Simulation summary

Task: estimate the RPBE//rev-vdW-DF2 result for loss of one Cl atom from adsorbed Si₂Cl₆ to the surface, forming SiCl₂SiCl₃* and Cl*, on Si-terminated Mo₃Si(110) (remark: DFT didn't follow the whole path; the reactant is unbound in this method, so this means little).
Answer: forward activation barrier from the adsorbed reactant 0.13 eV

Task: estimate the optB88-vdW//rev-vdW-DF2 result for WCl₂* → WCl* + Cl* on W(110) (remark: the same calculation in rev-vdW-DF2 missed its lab check).
Answer: forward activation barrier from the adsorbed reactant 0.75 eV

Task: estimate the r²SCAN+rVV10//rev-vdW-DF2 result for the CCC_ad → C2_ad + C_ad step on the Si-terminated IrSi(011) slab (bulk cell with b < a < c) (remark: the same calculation in rev-vdW-DF2 missed its lab check).
Answer: forward activation barrier from the adsorbed reactant 1.93 eV

Task: estimate the rev-vdW-DF2 result for decomposition of surface-bound Ti(C₆H₆) to Ti* and C₆H₆* on Al-terminated Al₃Ti (110) (remark: this method missed its lab check; the saddle has no imaginary mode on a rigid slab).
Answer: forward activation barrier from the adsorbed reactant 2.30 eV